Relaxed structures from a DFT study of a Ga vacancy near the interface of pseudomorphic Al0.5Ga0.5N on GaN(0001)

They can include metastable forms and reference structures, such as a clean host or a free molecule. Learned potentials proposed many of the starting structures, and made any amorphous part.

A periodic cell (Al40Ga119N160, charge -1), relaxed in r2SCAN:
319
Lattice="12.7344 0 0 0 11.0283 0 0 0 25.6158" pbc="T T T"
N 11.172 10.088 0.645
N 0.018 1.824 0.723
N 3.199 1.819 0.689
N 6.39 1.829 0.729
N 9.572 1.825 0.67
N 1.609 4.577 0.691
N 4.799 4.585 0.74
N 7.98 4.584 0.675
N 11.165 4.594 0.704
N 0.021 7.339 0.66
N 3.213 7.344 0.738
N 6.396 7.342 0.683
N 9.588 7.338 0.691
N 1.606 10.094 0.708
N 4.797 10.098 0.686
N 7.988 10.098 0.718
Ga 1.611 0.905 1.347
Ga 4.791 0.906 1.343
Ga 7.987 0.911 1.345
Ga 11.155 0.895 1.324
Ga 0.018 3.667 1.344
Ga 3.198 3.658 1.344
Ga 9.569 3.664 1.326
Ga 1.608 6.418 1.333
Ga 7.987 6.422 1.327
Ga 11.172 6.427 1.343
Ga 0.014 9.172 1.331
Ga 3.206 9.187 1.348
Ga 6.387 9.178 1.338
Ga 9.585 9.178 1.328
Ga 6.396 3.67 1.353
Ga 4.809 6.427 1.356
N 1.6 0.913 3.301
N 4.782 0.914 3.3
N 7.971 0.915 3.3
N 11.149 0.908 3.286
N 0.007 3.672 3.299
N 3.19 3.67 3.301
N 6.381 3.674 3.306
N 9.561 3.671 3.287
N 1.598 6.428 3.292
N 4.789 6.431 3.308
N 7.973 6.43 3.288
N 11.155 6.43 3.296
N 0.006 9.183 3.289
N 3.192 9.19 3.302
N 6.376 9.186 3.296
N 9.565 9.185 3.288
Ga 0.004 1.832 3.933
Ga 3.19 1.833 3.941
Ga 6.376 1.834 3.936
Ga 9.561 1.835 3.934
Ga 1.598 4.592 3.938
Ga 4.783 4.591 3.938
Ga 7.972 4.594 3.936
Ga 11.149 4.592 3.934
Ga 0.01 7.349 3.939
Ga 3.19 7.349 3.935
Ga 6.381 7.349 3.938
Ga 9.561 7.349 3.933
Ga 1.597 10.104 3.938
Ga 4.784 10.106 3.94
Ga 7.971 10.104 3.931
Ga 11.151 10.103 3.936
N 3.178 1.841 5.894
N 6.363 1.841 5.89
N 9.549 1.842 5.889
N 12.729 1.841 5.89
N 1.586 4.6 5.891
N 4.77 4.598 5.892
N 7.957 4.6 5.891
N 11.139 4.601 5.889
N 3.178 7.356 5.89
N 6.365 7.355 5.892
N 9.549 7.356 5.889
N 12.73 7.356 5.892
N 1.585 10.111 5.892
N 4.77 10.111 5.894
N 7.958 10.111 5.888
N 11.139 10.111 5.891
Ga 1.585 0.921 6.535
Ga 4.769 0.923 6.533
Ga 7.954 0.922 6.529
Ga 11.138 0.921 6.533
Ga 3.176 3.681 6.534
Ga 6.362 3.68 6.53
Ga 9.548 3.681 6.533
Ga 12.728 3.682 6.535
Ga 1.586 6.438 6.536
Ga 4.768 6.438 6.533
Ga 7.956 6.439 6.535
Ga 11.139 6.438 6.537
Ga 3.176 9.193 6.538
Ga 6.363 9.194 6.531
Ga 9.547 9.193 6.538
Ga 12.729 9.193 6.539
N 1.574 0.927 8.488
N 4.757 0.93 8.482
N 7.941 0.929 8.483
N 11.126 0.926 8.485
N 3.163 3.689 8.484
N 6.348 3.687 8.482
N 9.536 3.689 8.485
N 12.716 3.691 8.489
N 1.572 6.447 8.485
N 4.754 6.446 8.485
N 7.944 6.446 8.487
N 11.128 6.446 8.49
N 3.162 9.2 8.492
N 6.348 9.201 8.481
N 9.536 9.199 8.494
N 12.718 9.198 8.49
Ga 6.345 1.85 9.127
Ga 9.534 1.85 9.122
Ga 3.165 1.853 9.128
Ga 12.716 1.851 9.127
Ga 1.575 4.614 9.138
Ga 4.753 4.608 9.129
Ga 7.939 4.606 9.124
Ga 11.124 4.612 9.139
Ga 3.159 7.361 9.142
Ga 6.346 7.364 9.127
Ga 9.536 7.359 9.141
Ga 12.719 7.364 9.145
Ga 1.569 10.118 9.144
Ga 4.755 10.121 9.128
Ga 7.937 10.119 9.126
Ga 11.131 10.118 9.138
N 3.155 1.862 11.074
N 6.332 1.855 11.079
N 9.522 1.857 11.069
N 12.704 1.859 11.075
N 1.565 4.628 11.084
N 4.741 4.614 11.076
N 7.926 4.612 11.071
N 11.109 4.623 11.093
N 3.141 7.365 11.09
N 6.332 7.372 11.073
N 9.525 7.361 11.098
N 12.709 7.371 11.094
N 1.553 10.124 11.098
N 4.745 10.129 11.075
N 7.922 10.125 11.078
N 11.124 10.124 11.091
Ga 1.564 0.945 11.721
Ga 4.737 0.937 11.732
Ga 7.925 0.939 11.711
Ga 11.115 0.943 11.72
Ga 3.148 3.701 11.739
Ga 6.329 3.697 11.718
Ga 9.515 3.696 11.72
Ga 12.711 3.701 11.721
Ga 7.916 6.448 11.723
Ga 4.734 6.452 11.732
Ga 3.154 9.203 11.732
Ga 6.327 9.205 11.731
Ga 9.517 9.21 11.709
Ga 1.553 6.457 11.79
Ga 11.13 6.46 11.763
Ga 12.707 9.192 11.774
N 4.702 0.929 13.69
N 11.07 0.936 13.674
N 1.587 0.982 13.666
N 7.944 0.959 13.658
N 3.117 3.693 13.684
N 6.351 3.718 13.665
N 9.467 3.68 13.677
N 12.723 3.721 13.652
N 1.505 6.448 13.743
N 7.871 6.434 13.679
N 4.755 6.472 13.665
N 11.151 6.486 13.73
N 3.178 9.235 13.663
N 6.288 9.192 13.692
N 9.53 9.236 13.652
N 12.667 9.182 13.751
Al 3.146 1.888 14.293
Ga 6.322 1.867 14.287
Al 9.504 1.862 14.261
Ga 12.699 1.88 14.297
Ga 4.723 4.631 14.306
Al 7.907 4.617 14.268
Ga 11.106 4.599 14.273
Al 6.3 7.368 14.287
Ga 9.488 7.38 14.263
Al 4.725 10.134 14.287
Ga 7.906 10.133 14.281
Al 11.087 10.146 14.25
Ga 1.579 10.152 14.276
Al 1.549 4.628 14.353
Ga 3.126 7.371 14.396
Al 12.725 7.36 14.468
N 11 10.172 16.128
N 9.45 1.846 16.154
N 3.137 1.859 16.185
N 6.36 1.893 16.245
N 1.494 4.462 16.156
N 7.868 4.596 16.164
N 11.099 4.599 16.22
N 6.284 7.348 16.181
N 9.451 7.401 16.207
N 1.606 10.205 16.224
N 4.713 10.155 16.18
N 7.927 10.154 16.237
N 12.693 1.863 16.253
N 4.759 4.649 16.265
N 3.279 7.489 16.255
N 12.507 7.452 16.391
Al 10.971 6.416 16.709
Ga 12.665 9.371 16.692
Al 7.909 0.944 16.797
Al 1.57 0.991 16.794
Ga 4.729 0.958 16.81
Ga 11.067 0.965 16.798
Al 6.309 3.712 16.808
Ga 9.476 3.683 16.796
Al 12.721 3.718 16.799
Ga 3.078 3.761 16.819
Ga 7.864 6.446 16.802
Al 4.674 6.487 16.82
Al 3.156 9.204 16.799
Ga 6.295 9.2 16.799
Al 9.491 9.217 16.775
Al 12.645 7.41 18.391
N 11.046 6.429 18.604
N 1.602 0.987 18.698
N 7.958 0.952 18.698
N 6.353 3.72 18.711
N 12.727 3.726 18.718
N 4.711 6.487 18.747
N 3.183 9.244 18.718
N 9.55 9.225 18.673
N 12.665 9.278 18.666
N 4.71 0.938 18.782
N 11.069 0.926 18.766
N 3.075 3.741 18.816
N 9.467 3.66 18.762
N 7.863 6.425 18.77
N 6.298 9.188 18.773
Al 9.512 1.845 19.329
Al 3.148 1.887 19.333
Ga 6.346 1.863 19.335
Ga 12.709 1.862 19.321
Al 7.916 4.604 19.327
Ga 11.104 4.609 19.291
Al 6.309 7.366 19.337
Ga 9.513 7.368 19.29
Ga 1.569 10.149 19.289
Al 4.745 10.137 19.333
Ga 7.936 10.122 19.318
Al 11.111 10.122 19.288
Al 1.487 4.627 19.441
Ga 4.733 4.629 19.352
Ga 3.118 7.433 19.418
N 1.178 6.631 19.491
N 0.249 7.156 21.009
N 3.167 1.799 21.234
N 9.527 1.795 21.226
N 7.94 4.566 21.226
N 6.375 7.327 21.236
N 11.15 10.04 21.188
N 4.767 10.088 21.233
N 0.039 1.828 21.294
N 6.414 1.851 21.304
N 1.593 4.499 21.317
N 4.826 4.605 21.325
N 11.193 4.565 21.264
N 9.649 7.349 21.255
N 1.665 10.122 21.267
N 8.018 10.113 21.289
N 3.298 7.373 21.37
Al 11.228 6.378 21.726
Ga 0.074 9.137 21.725
Ga 11.153 0.88 21.841
Ga 9.555 3.652 21.849
Ga 7.998 6.418 21.846
Al 9.59 9.168 21.832
Al 1.612 0.908 21.854
Ga 4.786 0.906 21.863
Al 7.977 0.906 21.86
Al 0.016 3.637 21.881
Ga 3.217 3.628 21.892
Al 6.391 3.67 21.869
Ga 1.737 6.343 21.932
Al 4.842 6.426 21.889
Al 3.227 9.194 21.879
Ga 6.384 9.18 21.861
N 11.255 6.447 23.658
N 0.004 9.116 23.728
N 9.616 9.192 23.73
N 1.649 0.92 23.755
N 4.767 0.887 23.829
N 8.018 0.925 23.758
N 11.132 0.87 23.806
N 9.546 3.643 23.813
N 0.057 3.671 23.773
N 6.433 3.684 23.767
N 4.859 6.437 23.785
N 7.971 6.402 23.811
N 3.251 9.205 23.773
N 6.362 9.159 23.826
N 3.185 3.631 23.852
N 1.614 6.385 23.862
Ga 9.614 7.336 24.342
Ga 0.023 1.814 24.387
Al 3.205 1.812 24.407
Ga 6.398 1.828 24.39
Al 9.575 1.818 24.385
Al 1.619 4.559 24.412
Ga 4.813 4.581 24.405
Al 7.987 4.582 24.391
Ga 11.178 4.593 24.361
Al 0.044 7.327 24.376
Ga 3.241 7.349 24.405
Al 6.41 7.34 24.4
Ga 1.616 10.088 24.365
Al 4.805 10.1 24.404
Ga 7.997 10.096 24.379
Al 11.177 10.073 24.351

A periodic cell (Al40Ga119N160, charge +2, net moment 1 μB), relaxed in r2SCAN:
319
Lattice="12.7344 0 0 0 11.0283 0 0 0 25.6158" pbc="T T T"
N 0.003 1.844 0.736
N 3.183 1.842 0.688
N 6.37 1.842 0.735
N 9.551 1.84 0.689
N 1.591 4.599 0.686
N 4.778 4.6 0.734
N 7.959 4.598 0.688
N 11.146 4.6 0.734
N 0.001 7.355 0.685
N 3.186 7.357 0.73
N 6.367 7.355 0.687
N 9.555 7.357 0.733
N 1.595 10.114 0.733
N 4.775 10.112 0.688
N 7.963 10.114 0.733
N 11.143 10.112 0.688
Ga 4.771 0.92 1.348
Ga 11.138 0.919 1.349
Ga 3.178 3.678 1.347
Ga 9.546 3.676 1.348
Ga 1.588 6.435 1.347
Ga 7.955 6.434 1.347
Ga 6.364 9.191 1.347
Ga 12.73 9.19 1.347
Ga 1.599 0.927 1.36
Ga 7.966 0.925 1.36
Ga 0.007 3.684 1.361
Ga 6.374 3.683 1.359
Ga 4.782 6.441 1.358
Ga 11.15 6.441 1.359
Ga 3.191 9.197 1.358
Ga 9.558 9.197 1.36
N 1.595 0.925 3.31
N 4.775 0.923 3.302
N 7.963 0.924 3.311
N 11.142 0.922 3.304
N 0.003 3.681 3.311
N 3.182 3.679 3.302
N 6.371 3.681 3.309
N 9.55 3.678 3.303
N 1.592 6.436 3.303
N 4.779 6.439 3.308
N 7.96 6.436 3.301
N 11.147 6.438 3.31
N 0 9.193 3.302
N 3.187 9.196 3.309
N 6.368 9.194 3.301
N 9.555 9.195 3.31
Ga 0.001 1.841 3.937
Ga 3.186 1.842 3.939
Ga 6.368 1.841 3.936
Ga 9.553 1.842 3.94
Ga 1.594 4.6 3.939
Ga 4.776 4.598 3.932
Ga 7.961 4.6 3.938
Ga 11.143 4.598 3.936
Ga 0.003 7.357 3.939
Ga 3.185 7.356 3.935
Ga 6.371 7.357 3.936
Ga 9.552 7.356 3.935
Ga 1.592 10.114 3.934
Ga 4.779 10.115 3.937
Ga 7.96 10.112 3.936
Ga 11.145 10.114 3.94
N 0.001 1.841 5.897
N 3.185 1.842 5.896
N 6.369 1.842 5.894
N 9.553 1.841 5.898
N 1.593 4.599 5.898
N 4.777 4.597 5.89
N 7.96 4.599 5.896
N 11.143 4.598 5.895
N 0.002 7.357 5.898
N 3.186 7.358 5.894
N 6.372 7.357 5.892
N 9.553 7.357 5.894
N 1.592 10.116 5.893
N 4.78 10.116 5.893
N 7.962 10.112 5.895
N 11.145 10.113 5.897
Ga 1.593 0.924 6.524
Ga 4.777 0.924 6.522
Ga 7.959 0.921 6.521
Ga 11.144 0.922 6.524
Ga -0.001 3.679 6.519
Ga 3.187 3.68 6.518
Ga 6.368 3.679 6.52
Ga 9.55 3.679 6.521
Ga 1.595 6.438 6.519
Ga 4.782 6.436 6.512
Ga 7.962 6.438 6.52
Ga 11.143 6.437 6.519
Ga 0.002 9.197 6.52
Ga 3.186 9.2 6.514
Ga 6.37 9.194 6.52
Ga 9.553 9.194 6.523
N 1.593 0.925 8.492
N 4.776 0.926 8.483
N 7.958 0.92 8.485
N 11.144 0.92 8.488
N 3.186 3.679 8.481
N 6.366 3.68 8.484
N 9.548 3.676 8.483
N 12.732 3.678 8.485
N 1.597 6.439 8.484
N 4.787 6.434 8.472
N 7.964 6.438 8.481
N 11.142 6.435 8.484
N 0.003 9.198 8.484
N 3.187 9.206 8.475
N 6.37 9.195 8.48
N 9.555 9.194 8.49
Ga 3.188 1.844 9.107
Ga 6.367 1.842 9.106
Ga 9.55 1.837 9.103
Ga 12.733 1.84 9.108
Ga 1.594 4.595 9.089
Ga 4.776 4.601 9.104
Ga 7.957 4.6 9.101
Ga 11.137 4.595 9.099
Ga -0.001 7.36 9.09
Ga 3.203 7.367 9.076
Ga 6.374 7.358 9.102
Ga 9.551 7.355 9.107
Ga 1.595 10.113 9.108
Ga 4.782 10.117 9.104
Ga 7.959 10.11 9.109
Ga 11.146 10.112 9.111
N 3.22 7.378 11.027
N 3.185 1.849 11.082
N 6.365 1.841 11.073
N 9.551 1.831 11.068
N 12.73 1.841 11.083
N 1.59 4.597 11.061
N 4.767 4.6 11.076
N 7.954 4.601 11.063
N 11.129 4.59 11.072
N 0 7.358 11.062
N 6.38 7.359 11.064
N 9.554 7.352 11.079
N 1.59 10.113 11.084
N 4.786 10.122 11.067
N 7.962 10.106 11.075
N 11.152 10.11 11.086
Ga 1.637 6.463 11.598
Ga 1.593 0.926 11.691
Ga 4.778 0.923 11.703
Ga 7.954 0.915 11.688
Ga 11.137 0.92 11.702
Ga 3.18 3.686 11.689
Ga 6.364 3.679 11.684
Ga 9.53 3.666 11.684
Ga 12.725 3.683 11.668
Ga 4.787 6.447 11.686
Ga 7.958 6.434 11.7
Ga 11.142 6.427 11.67
Ga 0.005 9.189 11.695
Ga 3.199 9.2 11.688
Ga 6.368 9.191 11.702
Ga 9.552 9.191 11.694
N 1.647 6.469 13.528
N 7.977 0.924 13.649
N 6.382 3.694 13.647
N 4.824 6.459 13.64
N 3.224 9.23 13.642
N 4.735 0.92 13.681
N 11.117 0.896 13.687
N 1.618 0.95 13.662
N 9.482 3.632 13.656
N 0.013 3.716 13.663
N 3.117 3.697 13.717
N 7.942 6.415 13.677
N 11.188 6.428 13.662
N 12.721 9.134 13.729
N 6.337 9.175 13.677
N 9.593 9.204 13.662
Al 1.568 4.707 14.082
Al 0.084 7.281 14.087
Al 9.531 1.817 14.239
Al 3.179 1.861 14.232
Ga 4.778 4.621 14.239
Al 7.94 4.594 14.239
Ga 11.072 4.558 14.245
Ga 1.617 10.116 14.244
Al 11.152 10.097 14.239
Ga 6.365 1.841 14.259
Ga 0 1.851 14.251
Ga 9.562 7.35 14.255
Ga 3.216 7.376 14.308
Al 6.377 7.356 14.254
Al 4.78 10.12 14.251
Ga 7.958 10.101 14.264
N 0.754 5.215 15.873
N 0.118 6.314 15.876
N 9.48 1.773 16.141
N 3.156 1.855 16.146
N 7.892 4.581 16.139
N 0.033 1.907 16.227
N 6.399 1.861 16.231
N 10.968 4.493 16.223
N 4.826 4.633 16.215
N 6.368 7.327 16.153
N 3.322 7.445 16.201
N 9.638 7.353 16.223
N 4.754 10.115 16.152
N 7.999 10.099 16.23
N 11.122 10.091 16.152
N 1.649 10.186 16.222
Ga 4.809 0.884 16.81
Al 7.944 0.883 16.799
Al 1.61 0.996 16.807
Ga 11.098 0.961 16.801
Ga 9.413 3.597 16.821
Al 6.397 3.681 16.798
Al 12.53 3.686 16.826
Al 11.042 6.256 16.825
Ga 7.953 6.425 16.799
Al 4.765 6.479 16.795
Al 3.209 9.173 16.797
Ga 6.359 9.171 16.795
Al 9.558 9.171 16.805
Ga 3.496 3.535 16.919
Ga 0.025 9.561 16.916
N 1.622 0.948 18.69
N 7.986 0.933 18.69
N 0.025 3.706 18.673
N 6.393 3.701 18.689
N 11.183 6.442 18.672
N 4.827 6.459 18.691
N 3.227 9.232 18.692
N 9.589 9.207 18.69
N 4.74 0.912 18.761
N 11.107 0.904 18.751
N 9.495 3.643 18.775
N 3.152 3.659 18.759
N 7.939 6.412 18.756
N 6.336 9.173 18.756
N 12.703 9.184 18.753
N 1.574 6.427 18.947
Al 1.578 4.578 19.335
Ga 3.22 7.377 19.315
Al 6.374 7.356 19.337
Ga 9.552 7.359 19.345
Al 12.709 7.356 19.331
Al 4.782 10.111 19.342
Ga 7.959 10.11 19.343
Ga 0.002 1.841 19.35
Al 3.178 1.814 19.367
Ga 6.377 1.847 19.35
Al 9.528 1.828 19.353
Ga 4.811 4.639 19.372
Al 7.946 4.596 19.353
Ga 11.125 4.589 19.364
Ga 1.642 10.123 19.37
Al 11.106 10.118 19.36
N 3.147 1.822 21.234
N 9.515 1.815 21.232
N 1.555 4.567 21.218
N 7.919 4.578 21.232
N 6.338 7.335 21.223
N 12.69 7.342 21.215
N 4.744 10.096 21.226
N 11.109 10.093 21.228
N 0.029 1.861 21.292
N 6.399 1.86 21.298
N 4.805 4.617 21.305
N 11.17 4.614 21.297
N 3.224 7.381 21.291
N 9.586 7.371 21.291
N 1.623 10.134 21.302
N 7.993 10.128 21.294
Al 1.594 0.929 21.888
Ga 4.772 0.915 21.886
Al 7.962 0.92 21.882
Ga 11.13 0.918 21.887
Al 0.001 3.681 21.883
Ga 3.176 3.675 21.888
Al 6.373 3.679 21.887
Ga 9.533 3.669 21.885
Ga 1.59 6.437 21.861
Al 4.785 6.447 21.88
Ga 7.949 6.431 21.882
Al 11.144 6.439 21.881
Al 3.197 9.197 21.88
Ga 6.361 9.187 21.879
Al 9.553 9.193 21.881
Ga 12.725 9.191 21.885
N 1.627 0.945 23.768
N 4.741 0.904 23.83
N 7.995 0.942 23.767
N 11.11 0.902 23.83
N 0.036 3.701 23.764
N 3.149 3.661 23.829
N 6.403 3.7 23.769
N 9.517 3.659 23.829
N 1.558 6.417 23.814
N 7.927 6.417 23.828
N 4.813 6.459 23.765
N 11.181 6.457 23.763
N 3.221 9.216 23.764
N 6.334 9.174 23.827
N 9.589 9.214 23.764
N 12.702 9.174 23.827
Ga 0.005 1.846 24.41
Al 3.181 1.84 24.415
Ga 6.374 1.844 24.409
Al 9.547 1.839 24.415
Al 1.588 4.6 24.41
Ga 4.782 4.604 24.407
Al 7.956 4.598 24.414
Ga 11.148 4.602 24.407
Al 0 7.352 24.41
Ga 3.189 7.359 24.401
Al 6.366 7.355 24.412
Ga 9.558 7.359 24.407
Ga 1.6 10.116 24.407
Al 4.774 10.111 24.413
Ga 7.965 10.115 24.406
Al 11.14 10.11 24.414

A periodic cell (Al40Ga119N160, charge +2, net moment 1 μB), relaxed in r2SCAN:
319
Lattice="12.7344 0 0 0 11.0283 0 0 0 25.6158" pbc="T T T"
N 3.174 1.836 0.676
N 6.359 1.836 0.727
N 9.542 1.833 0.685
N 12.73 1.837 0.724
N 1.582 4.593 0.676
N 4.767 4.595 0.719
N 7.948 4.591 0.683
N 11.138 4.593 0.723
N 3.176 7.35 0.721
N 6.354 7.347 0.676
N 9.545 7.348 0.725
N 12.727 7.347 0.677
N 1.587 10.105 0.719
N 4.763 10.104 0.675
N 7.952 10.106 0.728
N 11.136 10.103 0.68
Ga 4.761 0.912 1.34
Ga 11.132 0.912 1.342
Ga 3.17 3.671 1.341
Ga 9.538 3.67 1.342
Ga 1.579 6.427 1.343
Ga 7.944 6.428 1.341
Ga 6.352 9.183 1.34
Ga 12.724 9.183 1.342
Ga 1.591 0.919 1.35
Ga 7.956 0.919 1.356
Ga 6.363 3.677 1.353
Ga 12.733 3.677 1.353
Ga 4.772 6.433 1.353
Ga 11.141 6.433 1.353
Ga 3.181 9.19 1.353
Ga 9.55 9.19 1.353
N 1.591 0.919 3.305
N 4.77 0.918 3.299
N 7.958 0.92 3.309
N 11.14 0.918 3.301
N 0 3.677 3.307
N 3.179 3.675 3.299
N 6.365 3.678 3.307
N 9.547 3.676 3.3
N 1.588 6.432 3.301
N 4.774 6.434 3.307
N 7.955 6.433 3.3
N 11.143 6.434 3.307
N 3.183 9.191 3.307
N 6.362 9.189 3.299
N 9.551 9.191 3.307
N 12.732 9.189 3.3
Ga 3.182 1.839 3.938
Ga 6.364 1.838 3.934
Ga 9.551 1.839 3.939
Ga 12.733 1.838 3.936
Ga 1.591 4.596 3.94
Ga 4.772 4.595 3.936
Ga 7.958 4.596 3.938
Ga 11.141 4.595 3.936
Ga -0.001 7.353 3.94
Ga 3.181 7.352 3.937
Ga 6.366 7.353 3.939
Ga 9.549 7.352 3.935
Ga 1.589 10.11 3.937
Ga 4.774 10.11 3.939
Ga 7.957 10.108 3.935
Ga 11.143 10.11 3.939
N 0.004 1.841 5.899
N 3.185 1.842 5.9
N 6.37 1.841 5.897
N 9.556 1.841 5.9
N 1.595 4.599 5.901
N 4.778 4.598 5.898
N 7.964 4.598 5.9
N 11.147 4.598 5.898
N 0.005 7.356 5.901
N 3.187 7.356 5.901
N 6.372 7.355 5.9
N 9.556 7.355 5.897
N 1.595 10.114 5.9
N 4.779 10.113 5.9
N 7.964 10.111 5.897
N 11.148 10.112 5.9
Ga 1.594 0.923 6.531
Ga 4.778 0.924 6.526
Ga 7.963 0.922 6.524
Ga 11.148 0.922 6.529
Ga 0.003 3.679 6.529
Ga 3.187 3.68 6.527
Ga 6.371 3.68 6.525
Ga 9.557 3.68 6.528
Ga 1.596 6.437 6.528
Ga 4.78 6.436 6.526
Ga 7.966 6.437 6.526
Ga 11.147 6.435 6.528
Ga 0.005 9.194 6.528
Ga 3.187 9.195 6.527
Ga 6.372 9.194 6.525
Ga 9.556 9.193 6.527
N 1.598 0.926 8.502
N 4.781 0.929 8.491
N 7.968 0.925 8.49
N 11.154 0.923 8.495
N 0.008 3.683 8.498
N 3.19 3.684 8.493
N 6.374 3.684 8.493
N 9.563 3.682 8.493
N 1.602 6.44 8.496
N 4.786 6.439 8.496
N 7.973 6.44 8.491
N 11.155 6.437 8.497
N 0.01 9.194 8.495
N 3.191 9.199 8.498
N 6.377 9.198 8.49
N 9.564 9.194 8.495
Ga 0.005 1.848 9.125
Ga 3.192 1.849 9.118
Ga 6.376 1.844 9.112
Ga 9.562 1.843 9.114
Ga 1.6 4.602 9.116
Ga 4.781 4.599 9.117
Ga 7.971 4.601 9.111
Ga 11.152 4.601 9.127
Ga 0.011 7.358 9.116
Ga 3.195 7.36 9.11
Ga 6.383 7.36 9.109
Ga 9.565 7.356 9.121
Ga 1.596 10.116 9.121
Ga 4.788 10.12 9.11
Ga 7.971 10.115 9.112
Ga 11.156 10.115 9.12
N 6.378 1.845 11.08
N 9.569 1.843 11.079
N 0.008 1.855 11.099
N 3.193 1.86 11.09
N 1.603 4.613 11.09
N 4.779 4.601 11.096
N 7.976 4.603 11.076
N 11.157 4.604 11.103
N 0.023 7.358 11.09
N 3.203 7.366 11.09
N 6.391 7.363 11.08
N 9.576 7.355 11.094
N 1.597 10.116 11.101
N 4.793 10.127 11.082
N 7.976 10.114 11.08
N 11.169 10.113 11.092
Ga 1.602 0.935 11.703
Ga 4.784 0.939 11.708
Ga 7.975 0.927 11.694
Ga 11.154 0.923 11.717
Ga 0.017 3.693 11.724
Ga 3.18 3.694 11.726
Ga 6.385 3.683 11.692
Ga 9.561 3.677 11.71
Ga 1.613 6.447 11.697
Ga 4.802 6.444 11.679
Ga 7.983 6.437 11.706
Ga 11.169 6.441 11.723
Ga 0.012 9.183 11.73
Ga 3.203 9.21 11.681
Ga 6.386 9.203 11.702
Ga 9.57 9.198 11.702
N 4.746 0.933 13.687
N 8.003 0.943 13.656
N 11.134 0.898 13.697
N 1.632 0.954 13.667
N 0.063 3.73 13.707
N 3.134 3.702 13.731
N 6.409 3.706 13.655
N 9.531 3.657 13.686
N 7.962 6.423 13.684
N 1.627 6.453 13.704
N 4.842 6.466 13.671
N 11.229 6.459 13.705
N -0.001 9.139 13.735
N 3.239 9.236 13.673
N 6.356 9.19 13.68
N 9.607 9.212 13.665
Ga 4.792 4.598 14.248
Ga 3.24 7.387 14.2
Al 6.414 7.376 14.239
Al 4.811 10.145 14.241
Ga 6.386 1.85 14.258
Al 9.565 1.834 14.258
Ga 0.01 1.857 14.273
Al 3.182 1.87 14.263
Al 7.974 4.6 14.253
Ga 11.14 4.593 14.283
Al 1.593 4.675 14.308
Al 0.073 7.318 14.31
Ga 9.587 7.359 14.269
Ga 1.6 10.132 14.253
Ga 7.987 10.119 14.264
Al 11.169 10.1 14.268
N 6.386 7.357 16.14
N 4.777 10.142 16.141
N 9.527 1.791 16.156
N 0.033 1.892 16.235
N 3.123 1.896 16.166
N 6.409 1.863 16.223
N 4.801 4.622 16.213
N 7.919 4.578 16.153
N 11.12 4.582 16.241
N 9.636 7.362 16.232
N 11.168 10.038 16.169
N 1.628 10.147 16.218
N 8.016 10.12 16.227
N 1.438 4.839 16.304
N 0.144 7.101 16.307
Al 7.97 0.91 16.797
Ga 11.146 0.897 16.805
Al 1.581 0.968 16.802
Ga 4.772 0.984 16.803
Ga 9.512 3.637 16.811
Al 6.384 3.668 16.794
Al 12.658 3.696 16.837
Ga 3.156 3.758 16.826
Al 4.96 6.374 16.794
Ga 8.005 6.421 16.803
Al 11.135 6.36 16.838
Ga 0.055 9.145 16.829
Ga 6.39 9.209 16.802
Al 9.579 9.181 16.804
Al 3.218 9.393 16.797
N 1.417 6.333 16.867
N 1.433 6.342 18.436
N 4.782 6.454 18.633
N 3.204 9.193 18.635
N 1.611 0.929 18.685
N 4.723 0.898 18.748
N 7.976 0.93 18.686
N 6.376 3.693 18.68
N 12.712 3.66 18.703
N 11.12 6.421 18.704
N 6.325 9.171 18.746
N 9.573 9.196 18.69
N 11.094 0.879 18.755
N 9.484 3.637 18.762
N 3.127 3.659 18.751
N 7.9 6.406 18.75
N 12.695 9.153 18.755
Ga 3.142 7.332 19.217
Al 3.161 1.827 19.333
Ga 6.365 1.835 19.34
Al 9.527 1.818 19.34
Ga 12.713 1.813 19.35
Al 1.532 4.544 19.274
Ga 4.764 4.583 19.337
Al 7.931 4.582 19.339
Al 12.661 7.329 19.274
Al 6.351 7.359 19.328
Ga 1.577 10.111 19.338
Al 4.773 10.104 19.327
Ga 7.961 10.111 19.34
Al 11.118 10.093 19.336
Ga 11.101 4.571 19.363
Ga 9.522 7.351 19.351
N 3.129 1.815 21.212
N 9.501 1.804 21.223
N 1.53 4.585 21.159
N 7.902 4.566 21.22
N 3.17 7.347 21.185
N 6.306 7.324 21.204
N 12.693 7.306 21.16
N 4.718 10.078 21.202
N 11.095 10.074 21.217
N 0.017 1.844 21.293
N 6.38 1.848 21.288
N 4.787 4.609 21.273
N 11.148 4.598 21.299
N 9.561 7.362 21.295
N 1.61 10.117 21.274
N 7.974 10.118 21.289
Al 4.751 6.431 21.84
Al 3.169 9.175 21.84
Al 1.583 0.914 21.869
Ga 4.747 0.907 21.867
Al 7.948 0.913 21.874
Ga 11.117 0.901 21.876
Ga 3.148 3.671 21.851
Al 6.354 3.671 21.87
Ga 9.517 3.656 21.879
Al 12.72 3.672 21.858
Ga 1.56 6.417 21.852
Ga 7.927 6.418 21.872
Al 11.131 6.424 21.858
Ga 6.341 9.178 21.866
Al 9.54 9.185 21.874
Ga 12.712 9.165 21.853
N 0.029 3.693 23.745
N 4.788 6.453 23.73
N 11.17 6.451 23.746
N 3.207 9.194 23.729
N 1.617 0.929 23.753
N 4.726 0.891 23.814
N 7.981 0.934 23.76
N 11.097 0.892 23.823
N 9.502 3.65 23.825
N 3.131 3.654 23.801
N 6.385 3.693 23.755
N 1.545 6.407 23.798
N 7.907 6.408 23.819
N 6.318 9.164 23.813
N 9.574 9.206 23.759
N 12.69 9.157 23.803
Al 3.167 1.831 24.398
Ga 6.358 1.835 24.397
Al 9.535 1.829 24.408
Ga 12.73 1.836 24.394
Al 1.576 4.588 24.4
Ga 4.763 4.597 24.387
Al 7.94 4.588 24.406
Ga 11.138 4.593 24.391
Ga 3.174 7.348 24.393
Al 6.346 7.345 24.397
Ga 9.544 7.349 24.394
Al 12.72 7.343 24.4
Ga 1.587 10.1 24.387
Al 4.756 10.098 24.395
Ga 7.951 10.107 24.398
Al 11.13 10.099 24.402
